{"compound": "ordered Hf0.25Zr0.75Se2", "space_group": "No. 115", "method": "PBE", "density [g/cm³]": 6.200, "mean distance to the nearest neighbour [Å]": 2.695, "lattice constant a [Å]": 4.642, "lattice constant c [Å]": 13.47, "mean distance from the Se site to its 2 nearest neighbours [Å]": 2.695}
{"compound": "Zr2GeSiO8", "space_group": "No. 143", "method": "PBEsol", "density [g/cm³]": 2.372, "mean distance to the nearest neighbour [Å]": 1.728, "lattice constant a [Å]": 5.861, "lattice constant c [Å]": 9.675, "mean distance from the Zr site to its 4 nearest neighbours [Å]": 1.944}
{"compound": "TiMo2S3Se3", "space_group": "No. 156", "method": "PBE+D3(BJ)", "density [g/cm³]": 5.675, "mean distance to the nearest neighbour [Å]": 2.448, "lattice constant a [Å]": 3.264, "lattice constant c [Å]": 18.17, "mean distance from the Ti site to its 6 nearest neighbours [Å]": 2.467}
{"compound": "lutetium sesquioxide", "space_group": "No. 164", "method": "PBEsol", "density [g/cm³]": 10.86, "mean distance to the nearest neighbour [Å]": 2.192, "lattice constant a [Å]": 3.528, "lattice constant c [Å]": 5.645, "mean distance from the Lu site to its 7 nearest neighbours [Å]": 2.290, "observed": "Lu2O3 (cubic, Ia-3): density 9.42 g/cm³ (293 K)"}
{"compound": "elpasolite Rb2KInF6", "system": "+1.2% equibiaxial strain in (001)", "method": "r2SCAN", "density [g/cm³]": 3.758, "mean distance to the nearest neighbour [Å]": 2.353, "shortest distance from In to its first shell of neighbours [Å]": 2.071, "longest distance from In to its first shell of neighbours [Å]": 2.087, "strain normal to the (001) plane [%]": -0.368}
{"compound": "lithium bismuthate", "space_group": "No. 155", "method": "PBEsol", "density [g/cm³]": 7.381, "mean distance to the nearest neighbour [Å]": 2.024, "lattice constant a [Å]": 5.329, "lattice constant c [Å]": 28.97}
{"compound": "Hf2Zr2CN3", "space_group": "No. 187", "method": "PBEsol", "density [g/cm³]": 9.974, "mean distance to the nearest neighbour [Å]": 2.277, "lattice constant a [Å]": 3.192, "lattice constant c [Å]": 11.20, "mean distance from the Zr site to its 6 nearest neighbours [Å]": 2.356}
{"compound": "NbMoGe2Si2", "space_group": "No. 22", "method": "r2SCAN", "density [g/cm³]": 7.237, "mean distance to the nearest neighbour [Å]": 2.558, "lattice constant a [Å]": 4.786, "lattice constant b [Å]": 8.629, "lattice constant c [Å]": 8.673, "mean distance from the Nb site to its 14 nearest neighbours [Å]": 2.891}
{"compound": "In2AlAs3", "space_group": "No. 119", "method": "PBEsol", "density [g/cm³]": 5.063, "mean distance to the nearest neighbour [Å]": 2.553, "lattice constant a [Å]": 4.207, "lattice constant c [Å]": 17.84, "mean distance from the As site to its 4 nearest neighbours [Å]": 2.578}
{"compound": "Ag2PbPAs", "space_group": "No. 99", "method": "PBEsol", "density [g/cm³]": 7.485, "mean distance to the nearest neighbour [Å]": 2.692, "lattice constant a [Å]": 3.941, "lattice constant c [Å]": 7.554, "mean distance from the Ag site to its 8 nearest neighbours [Å]": 2.714}
{"compound": "ScYO3", "space_group": "No. 12", "method": "PBEsol", "density [g/cm³]": 4.526, "mean distance to the nearest neighbour [Å]": 2.086, "lattice constant a [Å]": 12.06, "lattice constant b [Å]": 3.280, "lattice constant c [Å]": 6.991, "β of the conventional cell [°]": 105.2, "observed": "ScYO3 (perovskite, Pnma): density 4.931 g/cm³ (from unit-cell volume)"}
{"compound": "ordered K1.5Li1.5Bi", "space_group": "No. 187", "method": "r2SCAN", "density [g/cm³]": 3.362, "mean distance to the nearest neighbour [Å]": 3.229, "lattice constant a [Å]": 5.614, "lattice constant c [Å]": 10.06, "mean distance from the Li site to its first shell of neighbours [Å]": 3.556}
{"compound": "indium(I) fluoride", "space_group": "No. 225", "method": "r²SCAN+rVV10", "density [g/cm³]": 5.524, "mean distance to the nearest neighbour [Å]": 2.720, "lattice constant a [Å]": 5.439, "mean distance from the In site to its 6 nearest neighbours [Å]": 2.720}
{"compound": "RuAl2N3", "space_group": "No. 59", "method": "PBEsol", "density [g/cm³]": 6.212, "mean distance to the nearest neighbour [Å]": 2.009, "lattice constant a [Å]": 2.868, "lattice constant b [Å]": 4.150, "lattice constant c [Å]": 8.850, "mean distance from the Ru site to its 6 nearest neighbours [Å]": 2.152}
{"compound": "BaPbNb2O6", "space_group": "P4/mmm", "method": "PBEsol", "density [g/cm³]": 7.805, "mean distance to the nearest neighbour [Å]": 2.194, "lattice constant a [Å]": 4.052, "lattice constant c [Å]": 8.117, "mean distance from the Nb site to its 6 nearest neighbours [Å]": 2.027}
{"compound": "SnSi2C3", "space_group": "No. 156", "method": "PBE", "density [g/cm³]": 4.580, "mean distance to the nearest neighbour [Å]": 1.836, "lattice constant a [Å]": 3.256, "lattice constant c [Å]": 8.326, "mean distance from the Sn site to its 3 nearest neighbours [Å]": 2.100}
{"compound": "ordered Ga0.5In0.5N", "space_group": "No. 8", "method": "LDA", "density [g/cm³]": 6.779, "mean distance to the nearest neighbour [Å]": 1.981, "lattice constant a [Å]": 10.83, "lattice constant b [Å]": 6.658, "lattice constant c [Å]": 7.906, "β of the conventional cell [°]": 133.0}
{"compound": "MoSb2", "space_group": "No. 58", "method": "PBE", "density [g/cm³]": 7.848, "mean distance to the nearest neighbour [Å]": 2.716, "lattice constant a [Å]": 6.322, "lattice constant b [Å]": 6.999, "lattice constant c [Å]": 3.247, "mean distance from the Mo site to its 6 nearest neighbours [Å]": 2.738}
{"compound": "CuPt-ordered InGaSb2", "space_group": "R3m", "method": "PBE", "density [g/cm³]": 5.341, "mean distance to the nearest neighbour [Å]": 2.741, "lattice constant a [Å]": 4.545, "lattice constant c [Å]": 22.32, "mean distance from the Ga site to its 4 nearest neighbours [Å]": 2.739}
{"compound": "K3RbNa4Se4", "space_group": "No. 215", "method": "PBEsol", "density [g/cm³]": 2.614, "mean distance to the nearest neighbour [Å]": 3.139, "lattice constant a [Å]": 7.293, "mean distance from the Se site to its 8 nearest neighbours [Å]": 3.158}
{"compound": "NbTiS4", "space_group": "No. 164", "method": "r²SCAN+D3(BJ)", "density [g/cm³]": 3.904, "mean distance to the nearest neighbour [Å]": 2.443, "lattice constant a [Å]": 3.385, "lattice constant c [Å]": 11.54, "mean distance from the Ti site to its 6 nearest neighbours [Å]": 2.412}
{"compound": "TaW3Se6Te2", "space_group": "No. 6", "method": "PBE+D3(BJ)", "density [g/cm³]": 9.494, "mean distance to the nearest neighbour [Å]": 2.576, "lattice constant a [Å]": 5.835, "lattice constant b [Å]": 3.371, "lattice constant c [Å]": 13.00, "β of the conventional cell [°]": 90.82}
{"compound": "Nb3Si", "space_group": "Pm-3m", "method": "PBE", "density [g/cm³]": 7.581, "mean distance to the nearest neighbour [Å]": 2.875, "lattice constant a [Å]": 4.066, "mean distance from the Nb site to its 12 nearest neighbours [Å]": 2.875, "observed": "a = 4.211 Å (cubic, Cu3Au type); Nb3Si (hexagonal): density 7.8 g/cm³"}
{"compound": "ordered Hf0.5Ti0.5O2", "space_group": "No. 7", "method": "r2SCAN", "density [g/cm³]": 7.470, "mean distance to the nearest neighbour [Å]": 1.916, "lattice constant a [Å]": 4.946, "lattice constant b [Å]": 4.933, "lattice constant c [Å]": 5.323, "β of the conventional cell [°]": 96.33, "observed": "Hf0.5Ti0.5O2 (Pbcn): density 7.21 g/cm³"}